First-principles data

CCSD(T)//ωB97X-D3(BJ) (ωB97X-V for some structures) gives Ru(C$_{6}$H$_{6}$) + CH$_{3}$OH → RuH(C$_{6}$H$_{6}$)(CH$_{3}$O) (gas phase, oxidative addition) (remark: the same calculation in ωB97M-V missed its lab check on transition metals' reaction enthalpies) a reaction enthalpy at 298 K of -173.0 kJ/mol.
r²SCAN-D4//ωB97X-D3(BJ) gives the gas-phase dissociative ionization e⁻ + Ta(NEt2)2 → Ta(NEt2) + NEt2⁺ (rearranged) + 2 e⁻ (remark: not checked against measurements) a thermochemical threshold energy at 0 K of 9.12 eV.
BEEF-vdW + harmonic transition-state theory on rescaled rev-vdW-DF2 geometries and vibrations predicts that inward transport of fluorine atoms at the (110)-oriented molybdenum surface (1.8 F atoms/nm², from its most stable site on the surface to that 2.15 to 4.3 Å deep) (remark: not checked against measurements) has a log10 of the rate constant in s⁻¹ (200 °C) of -53.8, a log10 of the rate constant in s⁻¹ (300 °C) of -42.3 and a log10 of the rate constant in s⁻¹ (400 °C) of -34.2.
r2SCAN meta-GGA gives a Zn atom (bonded to 4 O; 3.59 Å from the defect) at interstitial H (charge +1; as a hydroxyl; nearest metals Zn at 2.4 Å, In at 2.7 Å, Zn at 2.9 Å, Ga at 3.0 Å and Zn at 3.0 Å) in InGaZnO$_{4}$ quenched into the amorphous state at 3 K ps⁻¹ (remark: not checked against measurements; a learned potential made the glass; includes a lasting rearrangement of the glass; without the cell's charged background, about 0.2 eV higher per unit of positive charge; with the core hole its sign may differ) an initial-state Zn 1s binding-energy shift (relative to its element's mean in the defect-free film) of -0.10 eV and an initial-state Zn 1s binding-energy shift (relative to the same atom without the defect) of -0.03 eV.